Simulation summary

MnFe3Al in P21/c, #14 | r²SCAN | maximum atomic magnetic moment μ_max 3.32 μB | volume magnetization μ_0M 2.01 T | absolute DOS spin polarization at E_F 29 % | ferromagnetic stabilization energy relative to the lowest competing magnetic order 70 meV per magnetic atom
Pd6AuAl in I41/amd, #141, (102) face | r²SCAN (remark: on (102), with the saddle 0.08 eV below the gas) | DFT-r2SCAN reaction barrier for H2O dissociation starting from the free molecule and clean surface 0.00 eV
Ni2Ga3 in P-3m1, slab: large | RPBE | RPBE-calculated hydrogen adsorption energy ΔE_H* -0.01 eV
Ca2PbSnSi2O10 in P-1 | r2SCAN, harmonic | lowest zone-centre optical mode frequency calculated with r2SCAN (negative if imaginary) 100 cm⁻¹ | r2SCAN maximum zone-center phonon frequency without the nonanalytic correction 937 cm⁻¹ | softest cell-doubling zone-boundary phonon in r2SCAN (imaginary frequencies given as negative) 46 cm⁻¹ | r2SCAN most negative phonon frequency (0 if no imaginary modes) 0 cm⁻¹ | highest r2SCAN phonon frequency 1014 cm⁻¹ | phonon DOS centroid (r2SCAN) 413 cm⁻¹
CaCr6Te13O36 in P3, #143 | r²SCAN | maximum atomic magnetic moment μ_max 2.39 μB | volume magnetization μ_0M 0.00 T | ferromagnetic stabilization energy relative to the lowest competing magnetic order -16 meV per magnetic atom
Mg2SnTe4 in I-4, #82 | r2SCAN+rVV10 | atomic volume 34.6 Å³ per atom
Ca2Sc2O5 in P-3m1, #164 | r2SCAN+rVV10 | mass density 3.71 g/cm^3 | E_hull (compound itself excluded from the hull) 141 meV per atom | atomization energy per atom 6.52 eV atom⁻¹
Sr2Pa2O7 in Fd-3m, #227 | SCAN | magnetization M 0.00 Bohr magnetons per atom
KCuO2 in Cmcm | HSE | calculated band gap E_g 2.98 eV
Ti3W2NiCu3 in I4mm, #107 | r²SCAN (remark: the magnetic order is undecided) | magnetization M 0.06 Bohr magnetons per atom
KGd3MgHfO8 in P-421m | HSE | calculated band gap E_g 5.06 eV
Ta2WMo2O14 in Pmn21, #31 | r2SCAN+rVV10 | incompressibility 164 GPa